DFT results

| crystal | space group | case | method | remark | result |
|---|---|---|---|---|---|
| epsilon-FeSi-type NiSi (0 0 1) surface | - | 6.7 Å thin film | DFT (PBEsol) | - | average DOS within approximately ±0.2 eV of the Fermi level 0.377 states/eV per atom |
| ScTaC2 | R-3m | (11-20) surface, 6.3 Å film | DFT (PBE) | doubtful | average DOS within approximately ±0.2 eV of the Fermi level 0.188 states/eV per atom |
| RuIr | R-3m | (11-20) surface, 5.4 Å film | DFT (PBEsol) | - | average DOS within approximately ±0.2 eV of the Fermi level 1.225 states/eV per atom |
| B1 TiC (1 1 0) surface | - | 15.3 Å thin film | vdW-DF2 | - | average DOS within approximately ±0.2 eV of the Fermi level 0.335 states/eV per atom |
| Ni2GeSi | Pmn21 | (010) surface, 16.0 Å film | DFT (LDA) | - | average DOS within approximately ±0.2 eV of the Fermi level 0.460 states/eV per atom |
| Zr2PtCu | - | (110) film, about 9 Å thick | DFT (PBEsol) | - | average DOS within approximately ±0.2 eV of the Fermi level 1.004 states/eV per atom |
| WGeSi (0 1 0) surface | Cmmm | 8.1 Å thin film | DFT (r2SCAN) | - | average DOS within approximately ±0.2 eV of the Fermi level 0.406 states/eV per atom |
| Ag | Fm-3m | - | DFT (PBE) | - | average DOS within approximately ±0.2 eV of the Fermi level 0.275 states/eV per atom; mean Fermi velocity ⟨vF⟩ 13.92 10⁵ m/s |
| FeB-type TiSi (1 0 0) surface | Pnma | 12.9 Å thin film | DFT (PBEsol) | - | average DOS within approximately ±0.2 eV of the Fermi level 0.529 states/eV per atom |
| PdAu | P4/nmm | (100) surface, 7.2 Å film | DFT (LDA) | - | average DOS within approximately ±0.2 eV of the Fermi level 0.971 states/eV per atom |
| GdCuAl3 (1 0 0) surface | I4mm | 4.1 Å thin film | DFT (PBEsol) | - | average DOS within approximately ±0.2 eV of the Fermi level 0.625 states/eV per atom; degree of spin polarisation around EF -29.24 %; largest local magnetic moment (spin contribution) 6.824 μ_B |
| La3Y | - | slab cut parallel to the (0001) plane, t ≈ 9 Å, outermost La atoms replaced with Ca | DFT (PBEsol) | - | average DOS within approximately ±0.2 eV of the Fermi level 1.488 states/eV per atom |
| Ti2NbN3 | I4/mmm | - | DFT (PBE) | - | average DOS within approximately ±0.2 eV of the Fermi level 0.425 states/eV per atom |
| VSn2S3Se3 | Cm | two-dimensional structure, 1 ML | DFT (LDA) | - | average DOS within approximately ±0.2 eV of the Fermi level 0.319 states/eV per atom; degree of spin polarisation around EF 31.03 %; largest local magnetic moment (spin contribution) 0.703 μ_B |
| T′-phase Nd2CuO4 (1 0 0) surface | - | 3.9 Å thin film | DFT (PBE) | - | average DOS within approximately ±0.2 eV of the Fermi level 0.998 states/eV per atom; degree of spin polarisation around EF 71.45 % |
| TaSiC2 (11-20) surface | P3m1 | 4.8 Å thin film | DFT (PBEsol) | - | average DOS within approximately ±0.2 eV of the Fermi level 0.288 states/eV per atom |